{"formula": "reaction Ru(PhEt)(chd)* → Ru(chd)* + PhEt* on Ru(0001) precovered with 7.5 NH per nm²", "case": "1.59 nm² cell, PhEt: ethylbenzene, chd: 1,3-cyclohexadiene", "xc": "r2SCAN+rVV10//rev-vdW-DF2", "remark": "the same calculation in rev-vdW-DF2 missed its lab check on clean surfaces' barriers; DFT didn't follow the whole path", "activation barrier from the adsorbed reactant [eV]": 1.43, "energy of the transition state relative to the gas-phase reactant [eV]": 0.21}